| crystal | space group | system | method | result |
|---|---|---|---|---|
| ordered Zr₀.₅Hf₀.₅GeSb | P4mm, No. 99 | on the lattice of ZrNbGe2Sb2 | optB86b-vdW | average DOS within approximately ±0.2 eV of the Fermi level 0.335 states/eV per atom |
| ordered K₀.₅Na₀.₅NbO₃ | R3m, No. 160 | - | HSE12s | calculated direct band gap 3.906 eV |
| AlBN₂ | Pmn2₁, No. 31 | -0.5% biaxial strain in the (001) plane | BEEF-vdW | volume 8 Å3/atom |
| TiPtGe | P6̄m2, No. 187 | - | r2SCAN+rVV10 | average DOS within approximately ±0.4 eV of the Fermi level 0.477 states/eV per atom |
| La₂AlNiO₆ | C2/m, No. 12 | - | hybrid DFT (HSE06) | net magnetic moment μ 0.1 μ_B/atom |
| Cd2Al3InO8 | R-3m | - | hybrid DFT (HSE06) | vL (polycrystal) 6.859 km/s; speed of sound (shear waves, polycrystal) 3.527 km/s; θD from elastic constants 525.5 K |
| Cs2Al2Sb2S | C2/m | - | PET-OMAD-S (machine-learned potential) | E_f -0.7 eV atom⁻¹ |
| LaHf₃ | P6̄m2, No. 187 | - | DFT (PBEsol) | average DOS within approximately ±0.2 eV of the Fermi level 1.055 states/eV per atom; mean Fermi velocity ⟨vF⟩ 2.671 10⁵ m/s; free-carrier plasma energy averaged over all directions 3.580 eV; in-plane Drude plasma frequency 3.945 eV; c-axis unscreened plasma energy 2.706 eV; direction-averaged resistivity scaling figure of merit (ρ0λ) 15.02 10⁻¹⁶ Ω m² |
| VRu | P4/mmm, No. 123 | - | PET-OMat-S (machine-learned potential) | E_f -0.2 eV atom⁻¹ |
| ordered Mg₀.₂₅Hg₀.₅Zn₀.₂₅Se | R3m, No. 160 | +2.4% uniaxial strain along [0001] | HISS+SOC | volume 27 Å3/atom |
| Cu₂AuIn₂ | P3m1, No. 156 | - | DFT (PBEsol) | bulk modulus B0 106 GPa |
| ordered YTaGe₀.₅Si₀.₅ | P4mm, No. 99 | - | DFT (r2SCAN) | average DOS within approximately ±0.2 eV of the Fermi level 0.932 states/eV per atom; free-carrier plasma energy averaged over all directions 2.893 eV; c-axis unscreened plasma energy 2.786 eV; direction-averaged resistivity scaling figure of merit (ρ0λ) 14.85 10⁻¹⁶ Ω m²; product of resistivity and electron mean free path in the ab plane 13.79 10⁻¹⁶ Ω m²; (ρλ)_c 17.57 10⁻¹⁶ Ω m² |